Simulation summary

Formula, Symmetry, System, Method, Remark, Result
HfZrCS, "P-3m1, trigonal", "neutral native carbon interstitial, supercell size: 32 atoms, reference: pure elements", SevenNet-l3i5 (machine-learned potential), -, ΔEf 2.16 eV
YbCeSe3, "Cmcm, orthorhombic", "(110) face, slab thickness = 3.8 Å", r²SCAN, 4f levels left out, electron affinity 5.26 eV
WTe2, P-6m2, "sheet, 3 layers", TASK, -, ionisation energy 4.56 eV
Mg2Zn5O7, "C2/m, monoclinic", "substitutional silver impurity at the zinc site (site 1 of 3), sublattice concentration 1/15", r²SCAN+D3(BJ), -, substitutional energy 3.83 eV
CoPdSi, P4/nmm, -, HSE06, doubtful: it includes the strain energy of another functional's geometry, ΔEf -0.43 eV per atom
Ca3Zn4, "Immm, orthorhombic", -, PBEsol, -, lowest optical phonon frequency at Γ (imaginary shown as negative) 65.91 cm⁻¹
Ag2SnSe3, Cmc21, -, PBEsol, -, V/N 27.0 Å³ per atom
RbFeS2O8, P-3, "neutral Fe interstitial, 36-atom cell", PBEsol, not the ground state, calculated largest energy gap near the Fermi level 1.138 eV; calculated HOMO-LUMO gap 0.039 eV